DFT results

W (110), bare, reaction WF6 → WF5* + F* at a full inhibitor layer of butanethiol (bound by BuSH → C4H9S* + ½ H2; 6.1 per nm²), less one molecule per cell,, cell footprint 1.48 nm², gas pressure set to 10 Pa by transition-state theory on optB88-vdW//r²SCAN+rVV10 (remark: not checked against measurements; a lower path may exist; from a constrained structure, not a true saddle; the inhibitors move aside, over an unknown barrier; the product can fall back, so it assumes a further step that takes 1 s; the reference layer relaxed to a lower form; the top may be a constrained point on the way into the layer; with estimated vibrations) -> log10 of the net turnover frequency in s⁻¹ at 250 °C, neglecting competing reactions 3.9, log10 of the net turnover frequency in s⁻¹ at 400 °C, neglecting competing reactions 3.3, log10 of the net turnover frequency in s⁻¹ at 550 °C, neglecting competing reactions 0.5
amorphous HfO2 with 6.7 OH per nm², reaction O-H* + Si2H6 → O-SiH2(SiH3)* + H2, 1.19 nm² cell, gas at 10 Pa by transition-state theory on rev-vdW-DF2//r²SCAN+rVV10 (remark: this method missed its lab check on sticking probabilities; one patch of a glass that a learned potential made) -> log10 of the net turnover frequency in s⁻¹ at 150 °C, neglecting competing reactions -3.1, log10 of the net turnover frequency in s⁻¹ at 250 °C, neglecting competing reactions -2.6, log10 of the net turnover frequency in s⁻¹ at 350 °C, neglecting competing reactions -2.2, log10 of the net turnover frequency in s⁻¹ at 450 °C, neglecting competing reactions -1.9
OH-terminated amorphous SiO2 (4.1 OH nm⁻²), reaction O-H* + Mo(MeCp)(CO)2(NO) → O-Mo(CO)2(NO)* + MeCpH (Mo(MeCp)(CO)2(NO) = dicarbonyl(methylcyclopentadienyl)(nitrosyl)molybdenum) at a full inhibitor layer of (dimethylamino)trimethylsilane (bound by SiMe3(NMe2) + H* → SiC3H9* + C2H7N; 2.8 per nm²), cell footprint 1.45 nm², gas pressure set to 10 Pa by transition-state theory on HSE06-D3(BJ)//r²SCAN+rVV10 (remark: not checked against measurements; a higher saddle may lie on the way; a structure isn't fully relaxed; from a constrained structure, not a true saddle; one patch of a glass that a learned potential made; the slab has a lower form; with estimated vibrations) -> log10 of the net turnover frequency in s⁻¹ at 150 °C, neglecting competing reactions -39.5, log10 of the net turnover frequency in s⁻¹ at 250 °C, neglecting competing reactions -32.2, log10 of the net turnover frequency in s⁻¹ at 350 °C, neglecting competing reactions -27.2
clean (100)-oriented TiN surface, reaction [C4H9S]* + AlHMe2 → Me* + [C4H9S]AlHMe (AlHMe2 = hydridodimethylaluminium) at a full inhibitor layer of butanethiol (bound by BuSH → C4H9S* + ½ H2; 5.6 per nm²), less one molecule per cell,, cell footprint 1.78 nm², gas pressure set to 10 Pa by transition-state theory on optB88-vdW//r²SCAN+rVV10 (remark: not checked against measurements; from a constrained structure, not a true saddle; other bonds change too; the products lie above the transition state; the reference layer relaxed to a lower form; the top may be a constrained point on the way into the layer; with estimated vibrations) -> log10 of the net turnover frequency in s⁻¹ at 150 °C, neglecting competing reactions -5.6, log10 of the net turnover frequency in s⁻¹ at 250 °C, neglecting competing reactions -4.5, log10 of the net turnover frequency in s⁻¹ at 350 °C, neglecting competing reactions -4.1